Simulation summary

## Sr-Mg-Rh compound SrMg₂Rh₂ [I4/mmm]
r2SCAN meta-GGA results
compression modulus: 70 GPa

## lead vanadium oxide PbV₂O₇ [P3̄1c]
r2SCAN meta-GGA results
compression modulus: 28 GPa

## LaTh₂ON₃ [R3̄m]
r2SCAN+rVV10 results
compression modulus: 150 GPa

## Pt2Ag [P-3m1]
r2SCAN+D4 results
compression modulus: 216 GPa